Relaxed structures from a DFT study of Co on Zn's site in MgZn3Se4 (P-43m)

They can include metastable forms and reference structures, such as a clean host or a free molecule. Learned potentials proposed many of the starting structures, and made any amorphous part.

A periodic cell (CoMg6Se24Zn17, charge +1, net moment 4 μB), relaxed in HSE06:
48
Lattice="-5.7376 -5.7376 5.7376 -5.7376 5.7376 5.7376 -5.7376 0 -11.4751" pbc="T T T"
Se -7.202 1.533 -7.25
Zn -8.58 -2.828 -5.765
Mg -5.711 0.024 -5.75
Mg -11.465 -0.016 -5.733
Zn -8.638 2.912 -5.711
Se -7.186 -1.448 -4.295
Se -10.014 1.462 -4.28
Se -12.935 4.268 -4.274
Se -10.017 -4.203 -4.221
Se -12.937 -1.53 -4.22
Co -11.477 -2.87 -2.866
Zn -8.584 0.013 -2.907
Zn -2.87 -0.012 -2.869
Zn -11.476 2.869 -2.869
Zn -14.368 0.013 -2.831
Zn -5.742 2.864 -2.849
Se -7.186 -4.264 -1.471
Se -10.019 -1.528 -1.516
Se -4.272 -1.47 -1.467
Se -12.939 1.463 -1.456
Se -7.22 1.454 -1.464
Se -10.018 4.268 -1.463
Zn -8.58 -2.908 0.025
Mg -11.489 -0.016 -0.002
Mg -5.738 -0.006 -0.007
Mg -0.029 0.025 0.014
Zn -8.609 2.864 0.009
Se -10.011 1.441 1.45
Se -10.017 -4.264 1.478
Se -12.951 -1.456 1.479
Se -7.207 -1.467 1.455
Se -4.292 1.473 1.47
Se -7.206 4.266 1.467
Zn -5.733 -2.873 2.847
Zn -2.886 -0.011 2.819
Zn -14.33 -0.011 2.918
Zn -8.608 -0.01 2.868
Zn -11.456 2.867 2.853
Zn -5.759 2.865 2.884
Se -7.197 -4.264 4.259
Se -10.009 -1.466 4.284
Se -4.266 -1.454 4.261
Se -7.204 1.439 4.288
Se -4.295 4.291 4.294
Zn -8.634 -2.909 5.711
Mg -11.479 -0.005 5.746
Zn -8.605 2.864 5.727
Se -9.995 1.454 7.2

A periodic cell (CoMg6Se24Zn17, net moment 3 μB), relaxed in HSE06:
48
Lattice="-5.7376 -5.7376 5.7376 -5.7376 5.7376 5.7376 -5.7376 0 -11.4751" pbc="T T T"
Se -10.011 -1.465 -7.199
Se -7.203 1.474 -7.21
Mg -11.477 -5.731 -5.73
Zn -8.605 -2.869 -5.737
Mg -5.74 0.008 -5.744
Zn -8.61 2.869 -5.738
Se -10.016 -4.262 -4.265
Se -12.938 -1.473 -4.263
Se -7.2 -1.461 -4.277
Se -10.011 1.463 -4.273
Co -11.477 -2.867 -2.867
Zn -8.606 -0.003 -2.871
Zn -2.87 -0.003 -2.869
Zn -11.476 2.868 -2.868
Zn -5.737 2.867 -2.872
Se -7.201 -4.274 -1.466
Se -10.017 -1.47 -1.473
Se -4.274 -1.467 -1.465
Se -12.942 1.464 -1.465
Se -7.204 1.465 -1.468
Se -10.01 4.274 -1.464
Zn -8.607 -2.87 -0.006
Mg -11.476 -0.004 -0.002
Mg -5.74 -0.001 0
Zn -8.608 2.866 -0.001
Se -10.009 -4.272 1.463
Se -12.942 -1.465 1.464
Se -7.204 -1.469 1.462
Se -1.467 -1.466 1.466
Se -10.011 1.461 1.466
Se -4.275 1.465 1.466
Se -7.205 4.271 1.465
Zn -5.739 -2.87 2.87
Zn -14.346 -0.001 2.867
Zn -8.607 -0.007 2.869
Zn -2.871 -0.004 2.87
Zn -11.476 2.867 2.864
Zn -5.739 2.868 2.872
Se -7.205 -4.271 4.274
Se -10.013 -1.467 4.274
Se -7.203 1.462 4.272
Se -4.278 4.276 4.277
Zn -8.609 -2.869 5.74
Mg -11.476 -0.001 5.74
Mg -5.742 -0.005 5.742
Zn -8.607 2.866 5.736
Se -10.011 1.466 7.206
Zn -8.609 -0.003 8.609

A periodic cell (CoMg6Se24Zn17, charge -1, net moment 2 μB), relaxed in HSE06:
48
Lattice="-5.7376 -5.7376 5.7376 -5.7376 5.7376 5.7376 -5.7376 0 -11.4751" pbc="T T T"
Zn -8.604 0.028 -8.557
Se -7.229 1.492 -7.187
Mg -5.77 0.035 -5.756
Mg -11.458 -5.716 -5.727
Zn -8.588 -2.881 -5.75
Mg -11.501 -0.032 -5.691
Zn -8.622 2.842 -5.735
Se -9.954 -4.284 -4.317
Se -7.198 -1.455 -4.275
Se -10.023 1.46 -4.252
Se -12.914 -1.499 -4.226
Co -11.449 -2.999 -2.902
Zn -5.75 -2.869 -2.877
Zn -2.87 0.009 -2.868
Zn -11.476 2.877 -2.87
Zn -5.736 2.863 -2.881
Zn -8.644 -0.042 -2.832
Se -7.204 -4.268 -1.46
Se -10.054 -1.498 -1.497
Se -4.274 -1.464 -1.464
Se -12.929 1.462 -1.485
Se -7.207 1.466 -1.471
Se -10.012 4.297 -1.466
Zn -8.638 -2.815 -0.037
Mg -11.464 -0.031 -0.036
Mg -5.742 0.007 0.003
Zn -8.617 2.876 -0.013
Se -10.001 -4.267 1.454
Se -12.934 -1.476 1.458
Se -7.205 -1.462 1.471
Se -1.471 -1.44 1.472
Se -10.021 1.467 1.455
Se -4.273 1.465 1.462
Se -7.207 4.273 1.468
Zn -14.334 0.012 2.834
Zn -5.74 -2.869 2.883
Zn -8.61 0.008 2.87
Zn -5.728 2.865 2.874
Se -7.215 -4.263 4.284
Se -10.015 -1.461 4.27
Se -4.283 -1.463 4.284
Se -7.198 1.466 4.284
Se -4.284 4.276 4.277
Mg -11.477 0.009 5.739
Zn -8.583 -2.815 5.777
Zn -8.601 2.877 5.752
Se -10.014 1.47 7.211
Zn -8.581 -0.037 8.579

A periodic cell (CoMg6Se24Zn17, charge +3), relaxed in HSE06:
48
Lattice="-5.7376 -5.7376 5.7376 -5.7376 5.7376 5.7376 -5.7376 0 -11.4751" pbc="T T T"
Se -7.124 1.632 -7.363
Zn -8.558 -2.75 -5.801
Mg -11.451 -0.005 -5.751
Mg -5.688 0.027 -5.75
Zn -8.671 2.984 -5.676
Se -7.188 -1.449 -4.291
Se -10.019 1.464 -4.298
Se -10.124 -4.09 -4.095
Se -12.855 -1.621 -4.109
Zn -8.545 0.066 -2.97
Co -11.492 -2.846 -2.857
Zn -2.879 -0.025 -2.87
Zn -11.484 2.873 -2.868
Zn -14.42 0.061 -2.765
Zn -5.756 2.866 -2.817
Se -10.112 -1.62 -1.627
Se -7.187 -4.245 -1.492
Se -4.275 -1.469 -1.466
Se -7.246 1.446 -1.451
Se -10.036 4.252 -1.451
Se -12.95 1.468 -1.438
Mg -11.521 -0.008 0.015
Mg -5.741 -0.012 -0.015
Mg -0.068 0.028 0.018
Zn -8.613 2.858 0.031
Zn -8.54 -2.99 0.082
Se -7.223 -1.466 1.442
Se -10.009 1.414 1.439
Se -10.044 -4.258 1.497
Se -12.963 -1.439 1.501
Se -4.305 1.495 1.487
Se -7.216 4.27 1.465
Zn -2.911 -0.04 2.735
Zn -5.729 -2.877 2.817
Zn -11.419 2.863 2.838
Zn -8.611 -0.014 2.869
Zn -5.807 2.869 2.895
Zn -14.323 -0.044 3.004
Se -7.184 -4.26 4.24
Se -4.27 -1.438 4.244
Se -10.003 -1.461 4.296
Se -7.215 1.42 4.296
Se -4.31 4.292 4.296
Zn -8.684 -2.988 5.656
Zn -8.614 2.859 5.705
Mg -11.487 -0.011 5.753
Se -9.979 1.442 7.188
Se -7.196 4.253 7.193

A periodic cell (CoMg6Se24Zn17, charge +3), relaxed in HSE06 with forces of up to 0.11 eV/Å left:
48
Lattice="-5.7376 -5.7376 5.7376 -5.7376 5.7376 5.7376 -5.7376 0 -11.4751" pbc="T T T"
Se -7.217 -1.467 -9.991
Se -9.987 -1.475 -7.211
Se -7.232 1.531 -7.227
Zn -8.56 -2.854 -5.76
Mg -5.71 0.039 -5.753
Mg -11.47 -0.044 -5.731
Zn -8.663 2.884 -5.715
Se -7.186 -1.451 -4.293
Se -10.037 1.454 -4.263
Se -9.993 -4.198 -4.237
Se -12.975 -1.537 -4.223
Co -11.48 -2.867 -2.866
Zn -8.598 -0.009 -2.905
Zn -2.874 -0.002 -2.881
Zn -11.48 2.869 -2.861
Zn -5.771 2.871 -2.868
Zn -14.369 -0.005 -2.836
Se -7.183 -4.251 -1.472
Se -10.006 -1.515 -1.494
Se -4.266 -1.469 -1.471
Se -12.934 1.449 -1.474
Se -7.248 1.461 -1.478
Se -10.018 4.284 -1.48
Zn -8.571 -2.885 0.01
Mg -11.5 -0.033 0
Mg -5.753 0.006 -0.027
Zn -8.617 2.878 -0.004
Se -10.01 -4.231 1.486
Se -12.985 -1.467 1.477
Se -7.207 -1.471 1.482
Se -10.006 1.46 1.46
Se -4.313 1.459 1.479
Se -7.228 4.258 1.488
Zn -2.889 0.02 2.829
Zn -11.469 2.876 2.844
Zn -5.715 -2.869 2.852
Zn -14.328 0.017 2.911
Zn -8.617 -0.017 2.861
Zn -5.755 2.87 2.881
Se -7.221 -4.243 4.263
Se -10.036 -1.468 4.276
Se -7.225 1.444 4.288
Se -4.307 4.27 4.29
Zn -8.657 -2.892 5.719
Zn -8.612 2.867 5.73
Mg -5.765 -5.709 5.755
Mg -11.486 0.01 5.751
Se -9.99 1.451 7.221

A periodic cell (CoMg6Se24Zn17, charge -3), relaxed in HSE06:
48
Lattice="-5.7376 -5.7376 5.7376 -5.7376 5.7376 5.7376 -5.7376 0 -11.4751" pbc="T T T"
Se -7.194 -1.446 -9.998
Zn -8.556 0.027 -8.47
Se -7.067 1.557 -7.35
Se -10.003 -1.505 -7.153
Mg -5.801 0.048 -5.813
Zn -8.544 2.719 -5.843
Mg -11.399 -5.691 -5.676
Zn -8.649 -3.003 -5.655
Mg -11.5 -0.087 -5.649
Se -7.202 -1.464 -4.292
Se -9.993 1.435 -4.268
Se -10.111 -4.189 -4.154
Se -12.836 -1.573 -4.159
Co -11.461 -2.873 -2.895
Zn -5.772 -2.875 -2.894
Zn -2.864 0.009 -2.877
Zn -11.464 2.829 -2.877
Zn -8.657 -0.077 -2.797
Se -10.111 -1.577 -1.599
Se -7.223 -4.282 -1.486
Se -15.732 -1.466 -1.459
Se -4.273 -1.472 -1.471
Se -12.938 1.439 -1.483
Se -7.17 1.479 -1.474
Se -10.005 4.293 -1.491
Zn -8.663 -2.776 -0.095
Mg -11.433 -0.083 -0.101
Mg -5.73 0.012 0.017
Zn -8.613 2.88 -0.039
Se -9.989 -4.29 1.422
Se -12.932 -1.51 1.391
Se -10.019 1.465 1.433
Se -7.195 -1.459 1.48
Se -4.24 1.45 1.47
Se -7.187 4.263 1.461
Zn -14.37 0.024 2.719
Zn -11.461 -2.861 2.806
Zn -5.742 -2.863 2.916
Zn -8.602 0.025 2.864
Zn -5.686 2.858 2.88
Se -10.011 -1.46 4.246
Se -7.212 -4.294 4.299
Se -7.179 1.462 4.291
Mg -11.475 0.015 5.709
Zn -8.542 -2.781 5.814
Zn -8.584 2.879 5.76
Se -10.034 1.481 7.198
Zn -8.545 -0.072 8.524

A periodic cell (CoMg6Se24Zn17, charge -3), relaxed in HSE06:
48
Lattice="-5.7376 -5.7376 5.7376 -5.7376 5.7376 5.7376 -5.7376 0 -11.4751" pbc="T T T"
Zn -8.581 0.013 -8.514
Se -7.102 1.487 -7.261
Se -10 -1.501 -7.165
Se -10.002 4.263 -7.196
Mg -5.738 0.004 -5.762
Zn -8.576 2.77 -5.813
Zn -8.616 -2.946 -5.671
Mg -11.45 0.002 -5.722
Se -7.19 -1.464 -4.276
Se -9.975 1.453 -4.26
Se -10.005 -4.327 -4.225
Co -11.495 -2.852 -3.026
Zn -2.847 0.003 -2.864
Zn -11.472 2.855 -2.874
Zn -5.732 2.85 -2.886
Zn -8.639 -0.072 -2.819
Se -7.205 -4.292 -1.489
Se -10.057 -1.554 -1.488
Se -4.275 -1.459 -1.474
Se -7.193 1.447 -1.473
Se -12.96 1.461 -1.47
Se -9.981 4.289 -1.477
Mg -11.449 -0.016 -0.056
Zn -8.612 -2.851 -0.04
Mg -17.187 -0.003 0.014
Mg -5.723 0.014 0.008
Zn -8.595 2.873 -0.022
Se -12.913 -1.513 1.401
Se -10.007 1.467 1.439
Se -9.987 -4.291 1.453
Se -7.193 -1.469 1.45
Se -1.487 -1.439 1.465
Se -4.255 1.432 1.508
Se -7.183 4.274 1.463
Zn -14.301 -0.048 2.808
Zn -11.48 2.853 2.846
Zn -5.738 -2.864 2.885
Zn -8.607 0.014 2.867
Zn -5.714 2.861 2.881
Se -7.188 -4.28 4.291
Se -10.014 -1.479 4.256
Se -7.187 1.476 4.286
Mg -11.473 -0.005 5.704
Zn -8.598 2.886 5.735
Zn -8.608 -2.857 5.77
Se -7.226 -1.412 7.183
Se -10.042 1.496 7.162
Zn -8.633 0.018 8.579

A periodic cell (CoMg6Se24Zn17, charge -2, net moment 1 μB), relaxed in HSE06:
48
Lattice="-5.7376 -5.7376 5.7376 -5.7376 5.7376 5.7376 -5.7376 0 -11.4751" pbc="T T T"
Se -7.214 -1.446 -9.987
Zn -8.597 0.031 -8.537
Se -10.007 -1.468 -7.164
Se -7.185 1.506 -7.226
Mg -5.768 0.036 -5.756
Zn -8.608 2.812 -5.768
Zn -8.591 -2.897 -5.733
Mg -11.509 -0.022 -5.698
Se -9.971 -4.313 -4.321
Se -7.209 -1.453 -4.271
Se -10.013 1.456 -4.254
Se -12.914 -1.492 -4.218
Co -11.4 -2.937 -2.932
Zn -5.762 -2.865 -2.859
Zn -2.867 0.015 -2.866
Zn -11.47 2.877 -2.875
Zn -5.741 2.853 -2.883
Zn -8.644 -0.046 -2.818
Se -7.223 -4.282 -1.474
Se -10.068 -1.478 -1.476
Se -4.277 -1.461 -1.464
Se -7.209 1.449 -1.472
Se -12.936 1.468 -1.49
Se -10.018 4.293 -1.474
Zn -8.615 -2.807 -0.038
Mg -11.474 -0.005 -0.011
Mg -5.753 -0.008 0.015
Zn -8.611 2.874 -0.02
Se -9.995 -4.266 1.445
Se -12.941 -1.504 1.429
Se -7.208 -1.464 1.493
Se -4.266 1.446 1.471
Se -10.033 1.502 1.46
Se -7.203 4.272 1.466
Zn -14.324 -0.012 2.817
Zn -5.734 -2.862 2.892
Zn -8.614 0.035 2.885
Zn -5.719 2.86 2.862
Se -7.216 -4.255 4.293
Se -10.023 -1.474 4.262
Se -7.186 1.501 4.296
Se -4.274 4.267 4.267
Mg -11.478 0.003 5.721
Mg -5.74 5.736 5.733
Zn -8.6 -2.813 5.784
Zn -8.612 2.877 5.76
Se -10.022 1.46 7.214
Zn -8.591 -0.032 8.572

A periodic cell (CoMg6Se24Zn17, charge +3), relaxed in DD-RSH-CAM:
48
Lattice="-5.7376 -5.7376 5.7376 -5.7376 5.7376 5.7376 -5.7376 0 -11.4751" pbc="T T T"
Se -7.153 1.51 -7.349
Se -10.008 -1.45 -7.182
Mg -5.72 0.029 -5.774
Zn -8.624 2.911 -5.777
Mg -11.513 -5.696 -5.695
Zn -8.611 -2.823 -5.707
Se -7.173 -1.434 -4.297
Se -10.004 1.472 -4.307
Se -12.966 -1.522 -4.189
Se -10.093 -4.196 -4.1
Zn -8.569 0.033 -2.944
Zn -2.879 0.025 -2.873
Zn -11.486 2.824 -2.866
Co -11.495 -2.796 -2.844
Zn -14.388 0.031 -2.799
Se -7.172 -4.283 -1.467
Se -9.989 -1.522 -1.547
Se -4.273 -1.46 -1.473
Se -7.226 1.469 -1.461
Se -10.031 4.243 -1.454
Se -12.964 1.469 -1.421
Zn -8.556 -2.934 0.035
Mg -11.477 -0.04 -0.024
Mg -5.751 -0.012 -0.02
Zn -8.604 2.848 0.041
Se -12.971 -1.448 1.449
Se -10.038 1.427 1.444
Se -10.048 -4.255 1.462
Se -7.214 -1.468 1.455
Se -4.316 1.457 1.473
Se -7.224 4.277 1.475
Zn -2.898 -0.046 2.813
Zn -11.465 2.874 2.831
Zn -11.507 -2.839 2.857
Zn -5.719 -2.849 2.873
Zn -14.337 -0.034 2.923
Zn -8.613 0.002 2.864
Zn -5.751 2.88 2.904
Se -7.191 -4.252 4.272
Se -10.02 -1.464 4.282
Se -7.198 1.436 4.283
Se -4.322 4.316 4.305
Zn -8.669 -2.927 5.703
Zn -8.618 2.852 5.697
Mg -11.466 -0.012 5.764
Mg -5.758 -0.032 5.753
Se -9.997 1.467 7.2
Se -7.196 4.243 7.197

A periodic cell (CoMg6Se24Zn17, charge +3), relaxed in DD-RSH-CAM:
48
Lattice="-5.7376 -5.7376 5.7376 -5.7376 5.7376 5.7376 -5.7376 0 -11.4751" pbc="T T T"
Se -10.017 -1.459 -7.189
Se -7.236 1.477 -7.19
Zn -8.578 -2.871 -5.757
Mg -5.721 0.02 -5.75
Mg -11.479 -5.726 -5.727
Zn -8.64 2.876 -5.729
Se -9.996 -4.25 -4.26
Se -7.199 -1.452 -4.28
Se -10.043 1.46 -4.269
Co -11.477 -2.863 -2.876
Zn -8.599 0.006 -2.909
Zn -2.862 -0.008 -2.874
Zn -11.486 2.874 -2.866
Zn -5.743 2.862 -2.886
Se -7.196 -4.267 -1.466
Se -4.278 -1.456 -1.456
Se -12.942 1.462 -1.469
Se -7.225 1.457 -1.464
Se -10.025 4.288 -1.465
Se -9.998 -1.457 -1.446
Zn -8.582 -2.881 -0.006
Mg -11.499 -0.01 -0.003
Mg -5.743 0 -0.013
Zn -8.622 2.87 -0.019
Se -10.006 -4.264 1.475
Se -12.959 -1.472 1.47
Se -7.21 -1.464 1.481
Se -1.472 -1.452 1.47
Se -10.021 1.463 1.468
Se -4.304 1.459 1.472
Se -7.222 4.257 1.472
Zn -2.874 0 2.845
Zn -5.726 -2.87 2.866
Zn -14.333 -0.009 2.877
Zn -8.622 -0.017 2.861
Zn -11.467 2.875 2.859
Zn -5.744 2.863 2.876
Se -7.21 -4.262 4.282
Se -10.045 -1.469 4.282
Se -7.229 1.451 4.285
Se -4.307 4.28 4.285
Zn -8.629 -2.881 5.724
Mg -11.484 0 5.749
Mg -5.747 -0.018 5.74
Zn -8.606 2.871 5.742
Se -7.25 -1.474 7.217
Se -10.025 1.467 7.206
Zn -8.63 0.01 8.623

A periodic cell (CoMg6Se24Zn17, charge +2, net moment 5 μB), relaxed in DD-RSH-CAM:
48
Lattice="-5.7376 -5.7376 5.7376 -5.7376 5.7376 5.7376 -5.7376 0 -11.4751" pbc="T T T"
Se -7.232 1.47 -7.22
Mg -5.71 0.003 -5.764
Zn -8.578 -2.851 -5.746
Mg -11.465 -0.001 -5.722
Zn -8.636 2.886 -5.731
Se -9.989 -4.265 -4.257
Se -7.188 -1.438 -4.285
Se -10.008 1.465 -4.275
Co -11.474 -2.864 -2.866
Zn -8.572 0.032 -2.882
Zn -2.87 0.002 -2.869
Zn -11.475 2.87 -2.87
Zn -5.722 2.856 -2.858
Se -7.193 -4.277 -1.482
Se -9.991 -1.453 -1.481
Se -4.268 -1.462 -1.467
Se -12.943 1.469 -1.463
Se -7.188 1.474 -1.456
Se -10.009 4.269 -1.467
Zn -8.586 -2.896 -0.003
Mg -11.489 0.004 -0.012
Mg -5.737 -0.006 -0.004
Mg -0.028 0.003 0.028
Zn -8.614 2.864 0
Se -10.012 -4.267 1.448
Se -12.921 -1.471 1.45
Se -7.209 -1.461 1.454
Se -10.012 1.445 1.456
Se -4.286 1.459 1.48
Se -7.209 4.274 1.469
Zn -5.756 -2.881 2.856
Zn -14.322 -0.042 2.882
Zn -8.608 -0.003 2.869
Zn -2.894 -0.046 2.85
Zn -11.452 2.866 2.86
Zn -5.762 2.865 2.877
Se -7.202 -4.269 4.289
Se -10.009 -1.461 4.285
Se -4.296 -1.471 4.287
Se -7.201 1.442 4.283
Zn -8.629 -2.897 5.737
Mg -11.481 -0.005 5.743
Zn -8.601 2.862 5.735
Se -7.228 -1.458 7.223
Se -10.026 1.473 7.194
Se -7.206 4.266 7.202
Zn -8.643 0.034 8.624
Se -10.03 -1.44 10.023

A periodic cell (CoMg6Se24Zn17, charge +1, net moment 4 μB), relaxed in DD-RSH-CAM:
48
Lattice="-5.7376 -5.7376 5.7376 -5.7376 5.7376 5.7376 -5.7376 0 -11.4751" pbc="T T T"
Se -7.229 1.459 -7.209
Zn -8.586 -2.837 -5.754
Mg -11.46 0.004 -5.733
Mg -5.722 0.001 -5.748
Zn -8.629 2.901 -5.722
Se -9.993 -4.274 -4.266
Se -7.193 -1.452 -4.278
Se -10.012 1.463 -4.275
Co -11.475 -2.873 -2.865
Zn -8.57 0.035 -2.884
Zn -2.87 -0.007 -2.869
Zn -11.476 2.876 -2.869
Zn -5.732 2.863 -2.858
Se -7.189 -4.283 -1.471
Se -9.993 -1.455 -1.471
Se -4.275 -1.461 -1.466
Se -12.94 1.465 -1.461
Se -7.191 1.469 -1.455
Se -10.01 4.272 -1.459
Zn -8.575 -2.909 0.011
Mg -11.493 0.007 -0.001
Mg -5.739 -0.005 -0.009
Mg -0.017 0.001 0.013
Zn -8.605 2.865 0.009
Se -10.017 -4.272 1.458
Se -12.922 -1.468 1.459
Se -7.206 -1.457 1.451
Se -10.013 1.449 1.458
Se -4.29 1.452 1.468
Se -7.202 4.277 1.466
Zn -2.894 -0.028 2.846
Zn -5.746 -2.875 2.855
Zn -14.323 -0.025 2.887
Zn -8.607 -0.007 2.87
Zn -11.465 2.868 2.861
Zn -5.75 2.867 2.874
Se -7.198 -4.273 4.28
Se -10.01 -1.458 4.287
Se -4.294 -1.468 4.279
Se -7.198 1.447 4.281
Se -4.287 4.284 4.279
Zn -8.639 -2.909 5.725
Mg -11.479 -0.004 5.745
Zn -8.61 2.863 5.726
Se -7.226 -1.46 7.214
Se -10.023 1.468 7.192
Se -7.206 4.269 7.195
Zn -8.645 0.035 8.624

A periodic cell (CoMg6Se24Zn17, net moment 3 μB), relaxed in DD-RSH-CAM with forces of up to 0.12 eV/Å left:
48
Lattice="-5.7376 -5.7376 5.7376 -5.7376 5.7376 5.7376 -5.7376 0 -11.4751" pbc="T T T"
Se -7.217 1.445 -7.182
Zn -8.599 -2.869 -5.743
Mg -5.738 0 -5.735
Zn -8.616 2.869 -5.732
Se -10.001 -4.293 -4.294
Se -7.195 -1.459 -4.279
Se -10.02 1.456 -4.276
Co -11.477 -2.868 -2.868
Zn -8.599 0.006 -2.871
Zn -2.87 -0.003 -2.869
Zn -11.476 2.869 -2.868
Zn -5.736 2.866 -2.872
Se -7.194 -4.281 -1.459
Se -4.28 -1.461 -1.459
Se -12.933 1.456 -1.462
Se -7.194 1.462 -1.459
Se -10.015 4.278 -1.457
Se -10.002 -1.441 -1.443
Zn -8.599 -2.871 0.001
Mg -11.475 0.005 0.007
Mg -5.74 -0.002 -0.001
Mg -0.004 -0.001 -0.001
Zn -8.607 2.866 0.001
Se -10.013 -4.279 1.458
Se -12.933 -1.462 1.457
Se -7.195 -1.461 1.459
Se -1.463 -1.461 1.459
Se -10.013 1.459 1.464
Se -4.282 1.458 1.459
Se -7.199 4.277 1.459
Zn -5.741 -2.871 2.87
Zn -14.339 -0.006 2.869
Zn -8.607 -0.006 2.869
Zn -2.878 -0.008 2.868
Zn -11.475 2.867 2.867
Zn -5.739 2.868 2.87
Se -7.201 -4.278 4.279
Se -10.022 -1.459 4.277
Se -4.283 -1.462 4.282
Se -7.201 1.459 4.274
Se -4.283 4.279 4.279
Zn -8.617 -2.871 5.733
Mg -11.477 -0.002 5.74
Mg -5.743 0.003 5.733
Zn -8.608 2.866 5.735
Se -7.215 -1.444 7.183
Se -10.021 1.463 7.197
Zn -8.617 0.006 8.608

A periodic cell (CoMg6Se24Zn17, charge -1, net moment 2 μB), relaxed in DD-RSH-CAM:
48
Lattice="-5.7376 -5.7376 5.7376 -5.7376 5.7376 5.7376 -5.7376 0 -11.4751" pbc="T T T"
Zn -8.607 0.026 -8.56
Se -7.231 1.468 -7.171
Mg -5.769 0.03 -5.75
Mg -11.46 -5.721 -5.732
Zn -8.589 -2.88 -5.749
Mg -11.502 -0.027 -5.697
Zn -8.621 2.844 -5.735
Se -9.953 -4.308 -4.333
Se -7.192 -1.452 -4.278
Se -10.029 1.457 -4.26
Se -12.924 -1.477 -4.248
Co -11.447 -2.99 -2.903
Zn -5.75 -2.87 -2.875
Zn -2.87 0.009 -2.867
Zn -11.475 2.88 -2.87
Zn -5.735 2.861 -2.882
Zn -8.639 -0.035 -2.835
Se -7.198 -4.275 -1.452
Se -10.043 -1.476 -1.475
Se -4.28 -1.459 -1.458
Se -12.923 1.46 -1.478
Se -7.199 1.461 -1.465
Se -10.017 4.302 -1.458
Zn -8.633 -2.818 -0.031
Mg -11.464 -0.026 -0.031
Mg -5.742 0.006 0.002
Zn -8.617 2.875 -0.013
Se -10.005 -4.275 1.45
Se -12.926 -1.471 1.453
Se -7.196 -1.456 1.467
Se -1.466 -1.436 1.464
Se -10.025 1.462 1.452
Se -4.279 1.458 1.453
Se -7.201 4.277 1.461
Zn -14.331 0.01 2.836
Zn -5.741 -2.871 2.884
Zn -8.61 0.009 2.869
Zn -5.728 2.863 2.872
Se -7.211 -4.27 4.288
Se -10.024 -1.455 4.273
Se -4.291 -1.458 4.289
Se -7.195 1.462 4.287
Se -4.29 4.279 4.279
Mg -11.478 0.008 5.74
Zn -8.588 -2.817 5.772
Zn -8.601 2.875 5.751
Se -10.021 1.464 7.204
Zn -8.584 -0.03 8.582

A periodic cell (CoMg6Se24Zn17, charge -3), relaxed in DD-RSH-CAM:
48
Lattice="-5.7376 -5.7376 5.7376 -5.7376 5.7376 5.7376 -5.7376 0 -11.4751" pbc="T T T"
Se -7.181 -1.419 -9.954
Zn -8.628 0.026 -8.515
Se -10.018 -1.531 -7.158
Se -7.118 1.46 -7.234
Mg -11.45 0.016 -5.759
Zn -8.613 2.742 -5.821
Zn -8.652 -2.993 -5.707
Mg -5.746 0.013 -5.744
Se -7.221 -1.477 -4.327
Se -12.913 -1.367 -4.278
Se -10.018 -4.35 -4.22
Se -10.004 1.431 -4.237
Zn -5.791 -2.863 -2.873
Co -11.48 -2.838 -2.936
Zn -2.833 0.018 -2.862
Zn -11.437 2.893 -2.863
Zn -8.618 -0.073 -2.839
Se -10.033 -1.5 -1.465
Se -4.317 -1.433 -1.501
Se -7.169 1.419 -1.493
Se -12.911 1.471 -1.492
Se -9.978 4.277 -1.416
Zn -8.579 -2.872 -0.063
Mg -17.178 -0.014 0.008
Mg -11.454 -0.008 -0.044
Mg -5.745 -0.013 0.034
Zn -8.553 2.83 0.003
Se -10 -4.274 1.441
Se -12.93 -1.52 1.354
Se -10.053 1.493 1.445
Se -4.242 1.459 1.433
Se -7.185 -1.507 1.462
Se -7.17 4.255 1.473
Zn -11.486 -2.87 2.825
Zn -14.311 -0.077 2.799
Zn -8.561 0.042 2.845
Zn -5.736 -2.91 2.883
Zn -5.704 2.814 2.866
Se -10.042 -1.438 4.205
Se -12.935 1.383 4.241
Se -7.195 -4.268 4.33
Se -7.188 1.512 4.311
Se -4.269 4.245 4.268
Mg -11.469 -0.027 5.728
Zn -8.593 -2.754 5.755
Zn -8.604 2.95 5.75
Se -10.03 1.472 7.155
Zn -8.629 0.009 8.575

A periodic cell (CoMg6Se24Zn17, charge -3, net moment 2 μB), relaxed in DD-RSH-CAM:
48
Lattice="-5.7376 -5.7376 5.7376 -5.7376 5.7376 5.7376 -5.7376 0 -11.4751" pbc="T T T"
Se -7.322 -1.343 -9.837
Zn -8.983 0.332 -8.181
Se -7.066 1.523 -7.196
Mg -5.781 -0.046 -5.762
Zn -8.607 2.764 -5.797
Zn -8.635 -3.084 -5.689
Mg -11.482 5.654 -5.633
Se -7.268 -1.486 -4.296
Se -4.295 1.374 -4.284
Se -10.036 -4.362 -4.188
Se -10.04 1.481 -4.235
Co -11.504 -2.74 -2.985
Zn -14.251 -0.087 -2.938
Zn -11.546 2.911 -2.878
Zn -5.807 -2.823 -2.819
Zn -2.917 -0.083 -2.842
Zn -8.638 -0.001 -2.839
Se -15.724 -1.443 -1.463
Se -12.889 1.38 -1.472
Se -7.157 1.483 -1.52
Se -9.96 -1.504 -1.44
Se -4.399 -1.4 -1.367
Se -10.003 4.228 -1.433
Zn -8.606 -2.974 -0.028
Mg -11.426 -0.069 -0.008
Zn -8.561 2.798 0.029
Mg -5.905 0.092 0.204
Se -4.218 1.593 1.343
Se -12.928 -1.513 1.426
Se -10.134 1.542 1.442
Se -7.179 4.285 1.446
Se -7.113 -1.75 1.466
Zn -8.157 0.358 2.419
Zn -11.393 -2.83 2.848
Zn -14.347 -0.078 2.843
Zn -5.716 -3.171 2.895
Zn -5.695 2.818 2.865
Se -9.876 -1.333 4.043
Se -7.238 -4.423 4.338
Se -4.303 -1.751 4.3
Se -12.924 1.363 4.256
Se -7.232 1.629 4.357
Mg -5.563 0.099 5.503
Zn -8.57 -2.722 5.599
Mg -11.392 -0.108 5.639
Zn -8.633 2.995 5.855
Se -7.106 -1.347 7.005
Se -9.967 1.337 7.141
